When bis(ethylcyclopentadienyl)ruthenium adsorbed on a full inhibitor layer of trimethoxy(phenyl)silane (bound by SiPh(OMe)3 + H* → SiC8H11O2* + CH4O; 2.1 per nm²), less one molecule per cell, on a-SiO₂ with a surface OH coverage of 4.1 per nm² (supercell area of 1.45 nm²) is calculated with optB88-vdW//r²SCAN+rVV10 (remark: not checked against measurements; one patch of a glass that a learned potential made; the reference layer relaxed to a lower form; the slab has a lower form), the energy of molecular adsorption, with negative values meaning bound is -1.27 eV.

When methanethiol adsorbed on NH₂/NH-terminated amorphous Si₃N₄ (4.3 NH₂/nm², 4.3 NH/nm²) (supercell area of 1.16 nm²) is calculated with HSE06-D3(BJ)//r²SCAN+rVV10 (remark: not checked against measurements; one patch of a glass that a learned potential made; the slab has a lower form), the energy of molecular adsorption, with negative values meaning bound is -0.70 eV.